According to LAK, La2ScAlO6 [P4/mmm] has a mean electron effective mass of 0.58 m_e.
According to GGA-PBE, a 2D sheet of ordered In0.5Ga0.5S (uniaxial strain εxx = -0.5%, x ∥ shortest lattice vector) has a mean electron effective mass of 0.24 m_e.
According to GFN1-xTB (tight binding), NaAg3I4 [P-43m] (+0.75% biaxial strain in the (001) plane) has a mean electron effective mass of 0.27 m_e.
At the GGA-PBE level, AgBF4 [Cmcm] shows a mean electron effective mass of 0.66 m_e.
At the GGA-PBE level, VOF3 [Pnc2] (remark: doubtful) shows a mean electron effective mass of 5.41 m_e.
According to GGA-PBE, Zr2PtNiSn2 [R3m] (+1.5% uniaxial strain along [1-100]) (remark: doubtful) has a mean electron effective mass of 0.89 m_e.
At the GLLB-SC level, Cs2KYCl6 [Fm-3m] shows a mean electron effective mass of 1.26 m_e.
According to BLYP, YAlSi2O7 [C2/m] has a mean electron effective mass of 0.54 m_e.
At the rSCAN level, cubic double perovskite GaSr2SbO6 (+2% (110) biaxial strain) shows a mean electron effective mass of 0.21 m_e.
At the r2SCAN+D3(BJ) level, demicheleite-(I) (BiSI) [Pnma] (-1.5% uniaxial strain parallel to [100]) shows a mean electron effective mass of 0.36 m_e.
According to r²SCAN, defect chalcopyrite Ga2ZnSe4 (+1% (001) biaxial strain) has a mean electron effective mass of 0.17 m_e.
At the GGA-PBE level, SnC2O6 [C222] shows a mean electron effective mass of 0.62 m_e.
At the GGA-PBE level, ScKBr4 [Cmmm] (under +3% shear between [001] and [100]) (remark: doubtful) shows a mean electron effective mass of 1.83 m_e.
At the GLLB-SC level, ordered Si0.25Ge0.75O2 [C2] shows a mean electron effective mass of 0.59 m_e.
At the GGA-PBE level, BaGa2O4 [Cc] shows a mean electron effective mass of 0.36 m_e.
According to PBE+D3(BJ), ordered CdS0.625Se0.375 [P3m1] has a mean electron effective mass of 0.09 m_e.
At the r2SCAN+D3(BJ) level, ZrHf2S5Se [P3m1] (-0.75% (0001) biaxial strain) shows a mean electron effective mass of 0.66 m_e.
According to GFN1-xTB (tight binding), 27R-SiC (+1.2% (0001) biaxial strain) has a mean electron effective mass of 0.58 m_e. Experiment gives unstrained SiC (phase not stated) an electron mass of 0.6 m_e (mean value).
According to PW91, a 2D sheet of ordered WS0.5Se1.5 (uniaxial ΔL/L0 = +3% along the in-plane direction orthogonal to a shortest lattice vector) has a mean electron effective mass of 0.32 m_e.
According to PBE+D3(BJ), Al2GaN3 [P3m1] (+1.5% (10-10) biaxial strain) has a mean electron effective mass of 0.24 m_e.
At the PW91 level, TiSiO4 [F-43m] shows a mean electron effective mass of 3.89 m_e.
At the rev-vdW-DF2 level, GaN [P63/mmc] (under 1.5 GPa pressure) shows a mean electron effective mass of 0.18 m_e. Measurements on GaN (phase not stated) at ambient pressure find an electron mass of 0.2 m_e (isotropic, conduction band minimum).
According to rev-vdW-DF2, ScGe2SbTe5 [P3m1] has a mean electron effective mass of 0.26 m_e.
At the r²SCAN level, CaGeMoO6 [P312] shows a mean electron effective mass of 0.84 m_e.